First-principles data

In2B3As2Sb3 [R3m]; DFT-PBEsol; V/N 21.2 Å3/atom
ZnCdMg2O4 [Cm]; r2SCAN+D3(BJ)-ATM (remark: doubtful: it includes the strain energy of another functional's geometry); E_form -2.12 eV atom⁻¹
In5CoY [P4/mmm]; DFT-PBEsol; electrical resistivity at 300 K 12.5 μΩ cm
GaAlIn2TeSe3 [Cm]; MS0 (remark: doubtful: it includes the strain energy of another functional's geometry); alloy formation enthalpy from the Cm parent compounds In2AlGaSe4 and In2AlGaTe4 6.162 meV/atom
Al4Se4BrClI2 [P1]; r2SCAN+D3(BJ)-ATM; theoretical minimum direct energy gap 2.393 eV
ZnHgMg2S4 [P3m1], at 4 GPa; DFT-r2SCAN (remark: without LO-TO splitting); highest optical phonon frequency at Γ 414 cm^-1
GaSeH [P1]; HISS; theoretical minimum direct energy gap 2.804 eV
Cu4AuHf [F-43m], at 4 GPa; PET-OMat-S (machine-learned potential) (remark: without LO-TO splitting); highest optical phonon frequency at Γ 352 cm^-1
NiRh2Zr [P4/mmm]; DFT-HSE06; electronic density of states near the Fermi level (within about 0.2 eV) 0.744 states/eV per atom; ⟨vF⟩ 4.173 10⁵ m/s; Voigt–Reuss–Hill shear modulus 106.3 GPa; Young's modulus E in the Hill approximation 274.4 GPa; C11 319.4 GPa; C12 165.9 GPa
RhTa [P4/mmm]; BEEF-vdW; electronic density of states near the Fermi level (within about 0.4 eV) 0.821 states/eV per atom
LaBaI5 [C2/c]; DFT (LDA) (remark: doubtful: it includes the strain energy of another functional's geometry); E_form -1.99 eV atom⁻¹
TlRbSe [R3m]; MACE-MPA-0 (machine-learned potential); V/N 39.3 Å3/atom